Calculated properties

Crystal, System, Functional, Remark, Result
"bare NiSi(010), in the setting Pnma, whose b is the shortest axis", "surface Si atom (bonded to 4 Ni and Si, and to O of the adsorbate; level with the adsorbate-free surface's top heavy atom) beside intact adsorbed EtOH, coverage 0.89 per nm²", RPBE ΔSCF on r2SCAN+rVV10 geometries, "its lab check passed, but had no case like this; the thin slab distorts; the surface is metastable, as it has a lower form", "core-level Si 2p3/2 binding energy (from the Fermi level, calibrated to one measured line) 100.08 eV; core-level Si 2p3/2 binding-energy shift (relative to the substrate's own line) 0.41 eV"
pristine p(2×2)-reconstructed Si(100) with buckled dimers, "surface Si atom (bonded to 3 Si, and to Cl of the adsorbate; 0.3 Å below the adsorbate-free surface's top heavy atom; one of 2 alike) beside reacted NbCl5 (split into Cl2Nb (on Si) and 3 × Cl (on Si)), surface coverage 0.85 nm⁻²", PBEsol ΔSCF on r2SCAN+rVV10 geometries, "its lab check passed, but had no case like this; other products may be lower", "core-level Si 2p3/2 binding energy (from the vacuum level of the adsorbate-free surface, calibrated to one measured line) 105.06 eV; core-level Si 2p3/2 binding-energy shift (relative to the substrate's own line) 0.72 eV"
(101) surface of α-cristobalite SiO2 with a single-silanol density of 4.9 nm⁻², "Si atom (in a molecule with no bond to the surface; bonded to 2 H and 2 N) of intact adsorbed SiH2(NHtBu)2, surface coverage 0.61 nm⁻²", PBEsol ΔSCF on r2SCAN+rVV10 geometries, "its lab check passed, but had no case like this", "core-level Si 2p3/2 binding energy (from the vacuum level of the adsorbate-free surface, calibrated to one measured line) 106.78 eV; core-level Si 2p3/2 binding-energy shift (relative to the substrate's own line) -1.63 eV"
"(OH + H)/Si0.5Ge0.5(100) (Si–OH and Ge–H on each dimer, alternate sides of the row)", "surface Si atom (bonded to 2 Si and Ge, and to O of the adsorbate; 2.8 Å below the adsorbate-free surface's top heavy atom) beside reacted O2 (inserted into a surface Si-Si bond), surface coverage 0.82 nm⁻²", r2SCAN ΔSCF on r2SCAN+rVV10 geometries, one random arrangement of the alloy; other products may be lower, "core-level Si 2p3/2 binding energy (from the vacuum level of the adsorbate-free surface, calibrated to one measured line) 104.42 eV; core-level Si 2p3/2 binding-energy shift (relative to the substrate's own line) 0.78 eV; initial-state part of the Si 2p3/2 shift (relative to the substrate's own line) 0.46 eV; final-state (screening) part of the Si 2p3/2 shift (relative to the substrate's own line) 0.32 eV"
"bare CoSi2(111), ending in a Si-Co-Si trilayer", "surface Si atom (bonded to 3 Co and Si, and to Mo of the adsorbate; level with the adsorbate-free surface's top heavy atom; one of 2 alike) beside reacted Mo(CO)6 (split into C5MoO5 (on Co and Si) and CO (on Co)), coverage 0.91 per nm²", r2SCAN ΔSCF on r2SCAN+rVV10 geometries, "its lab check passed, but had no case like this; other products may be lower", "core-level Si 2p3/2 binding energy (from the Fermi level, calibrated to one measured line) 98.84 eV; core-level Si 2p3/2 binding-energy shift (relative to the substrate's own line) -0.55 eV; initial-state part of the Si 2p3/2 shift (relative to the substrate's own line) -0.27 eV; final-state (screening) part of the Si 2p3/2 shift (relative to the substrate's own line) -0.28 eV"
β-Si3N4(0001) slab terminated by 6.0 NH2 and 6.0 NH per square nanometer of surface, "Si atom (in Cl5Si2; bonded to 3 Cl and Si) of the adsorbed product of the step N-H* + Si2Cl6 → N-Si(SiCl3)Cl2* + HCl (SiCl3 = trichlorosilyl), surface coverage 0.67 nm⁻²", PBEsol ΔSCF on r2SCAN+rVV10 geometries, "its lab check passed, but had no case like this; the product may have lower forms", "core-level Si 2p3/2 binding energy (from the vacuum level of the adsorbate-free surface, calibrated to one measured line) 107.27 eV; core-level Si 2p3/2 binding-energy shift (relative to the substrate's own line) 2.72 eV"
a-InGaZnO4 functionalized with OH at 6.9 groups/nm², "Si atom (in C6H15O3Si; bonded to 3 O, and to O of the surface) of the adsorbed product of the step O-H* + Si(OEt)4 → O-Si(OEt)3* + EtOH, surface coverage 0.86 nm⁻²", HSE06 ΔSCF on r2SCAN+rVV10 geometries, "its lab check passed, but had no case like this; one small patch, and a learned potential made the glass; the surface is metastable, as it has a lower form; the product may have lower forms", "core-level Si 2p3/2 binding energy (from the vacuum level of the adsorbate-free surface, calibrated to one measured line) 106.90 eV"
bare NiAl(110), "Si atom (bonded to 2 F, and to 2 Ni of the surface) of intact adsorbed SiF2, coverage 1.08 per nm²", PBEsol ΔSCF on r2SCAN+rVV10 geometries, "its lab check passed, but had no case like this", "core-level Si 2p3/2 binding energy (from the Fermi level, calibrated to one measured line) 100.94 eV"